r2SCAN+rVV10 gives a free-standing (011) film of 12 cation layers cut from polar orthorhombic (Pca21) Hf0.5Zr0.5O2 (polar axis c, Hf and Zr in alternate planes, with 1 × (OH⁻ added on the positive face and H⁺ added on the negative face) per 37 Å² cell) (remark: not checked against measurements; the bare film is only metastable) an adsorption energy ΔE_ads of H2O on the bare slab, normalized per pair of surface charges added (negative if stabilizing) of -4.087 eV.

RPBE//r2SCAN+rVV10 gives initially bare 4H-SiC(11-20), after adsorbing 22.4 H per nm² (1.07 nm² cell) (remark: a rebuilt layer, which a real surface needn't reach; r2SCAN+rVV10 missed its lab check on level shifts) a change in the vacuum level from the unmodified surface, with potentials aligned deep in the slab of -0.70 eV.

r2SCAN meta-GGA gives Nb3Al (space group Pm-3n) a bulk DOS at the Fermi level of 1.75 states/(eV atom).

r2SCAN meta-GGA gives interstitial hydrogen near the interface between HfSiO4 and Si(001) (7.9 Å into the Si from interface 2 (lower Si(001) face against HfSiO4), q=+1 bonding 2 Si, q=-1 bonding 1 Si) (remark: one site in one model; the same calculation in HSE06 missed its lab check) an E(+1/-1) − EV, with EV of Si of 0.56 eV.

HSE06 hybrid DFT gives O_i defect in amorphous Ga-Zn oxide, cation ratio Ga:Zn = 1:2 (at a site where it rests at charge 0 as a peroxide ion, with O bonded to Zn at 1.97 Å, Ga at 2.21 Å, Zn at 2.24 Å, and O bonded to Zn at 1.93 Å, Zn at 2.00 Å) (remark: a learned potential made the glass; not checked against measurements, and a related check on crystals missed; a single hole may be bound too weakly; one site in one model; includes a lasting rearrangement of the glass; a lower form of another sort isn't counted) an effective Hubbard correlation energy U of the defect of -1.61 eV.

r2SCAN-D4//ωB97X-D3(BJ) gives the gas-phase ligand-exchange reaction Al(N(CH3)2)3 + Si2H6 → AlH(N(CH3)2)2 + CH3N(CH3)SiH2SiH3 (remark: not checked against measurements; the saddle lies below the separated products) a singlet TS enthalpy relative to isolated reactants (T = 298 K) of 11.6 kJ mol⁻¹.

HSE06 ΔSCF on r2SCAN+rVV10 geometries predicts that an O atom (in C5H13AlO; bonded to C and Al, and to Si of the surface) of reacted AlMe2(OiPr) (turned into C5H14AlO2 (with OH from the slab, on Si)) on Si0.5Ge0.5(100), with OH on each dimer's Si and H on its Ge, on alternate sides of the row (coverage 0.82 per nm²) (remark: its lab check passed, but had no case like this; one random arrangement of the alloy; other products may be lower) has an O 1s BE (vs. E_vac of the adsorbate-free surface, one-point calibration to experiment) of 536.96 eV.

r2SCAN ΔSCF on r2SCAN+rVV10 geometries gives a C atom (bonded to 3 H and O) of intact adsorbed MeOH on (0001)-oriented AlN with three-quarters of a monolayer of fluorine atoms, referenced to the topmost aluminum layer (at a coverage of 1.00/nm²) (remark: not checked against measurements; the slab has an unscreened polarization field; a bond of the surface opens) a C 1s CLS (reference: C bonded to 3 H and O in gas-phase MeOH) of 0.21 eV, an initial-state part of the C 1s shift (relative to C bonded to 3 H and O in gaseous MeOH) of 1.45 eV and a final-state (screening) part of the C 1s shift (relative to C bonded to 3 H and O in gaseous MeOH) of -1.24 eV.

harmonic transition-state theory on r2SCAN+rVV10//rev-vdW-DF2 gives the reaction MoO2(acac)2* → MoO2(CH3C(O)CC(CH3)O)(acac)* + H* on Mo(110) precovered with 4.6 O per nm² (1.75 nm² cell, acac: acetylacetonate) (remark: the same calculation in rev-vdW-DF2 missed its lab check on clean surfaces' barriers; may be too fast, as any rise to the separated fragments isn't counted) a lg(k_fwd/s⁻¹) at 200 °C of 7.5, a lg(k_fwd/s⁻¹) at 300 °C of 8.6, a lg(k_fwd/s⁻¹) at 400 °C of 9.3 and a decadic logarithm of the reactive sticking coefficient at 300 °C in the absence of blocking by the layer of 0.0.

CCSD(T)//ωB97X-D3(BJ) gives the homogeneous gas reaction in which IrCl(CO)3 and SiH2Cl2 swap ligands to yield IrH(CO)3 and SiHCl3 (remark: not checked against measurements; its basis overbinds saddles with such heavy atoms, so the barrier is probably too low) a relative enthalpy ΔH of the singlet TS in step 2 of 2 at 298 K (separated reactants as zero) of 34.3 kJ mol⁻¹.

r2SCAN+rVV10 gives the reaction Si-O + H2 → Si-H + H-O of one molecule with one Si-O bond in regular-density glassy SiO2 (structure created by bond switching) (one bond chosen for product stability, 1.64 Å long, coordination 4 O at the attacked Si and 2 Si at the leaving O, angle at that O 143°) (remark: the glass is a bond-switching model) a ZPE correction to the energy of the unreacted molecule next to the bond (relative to the free gas and bare glass) of 0.03 eV, a ZPE correction to the TS energy (relative to the gas-phase molecule and the empty glass) of 0.12 eV and a ZPE correction to the reaction energy (from the gas-phase molecule and pristine glass) of 0.24 eV.

PBE0-D3(BJ)/SMD//B3LYP-D4 with 12 explicit outer waters gives the aqueous half-reaction [SbF4(OH)2]⁻ + 2 H⁺ + 2 e⁻ ⇌ [SbF4(H2O)]⁻ + H2O (remark: the method's mean absolute error on like measurements is 0.19 V) a standard-state reduction potential referenced to SHE of 0.62 V.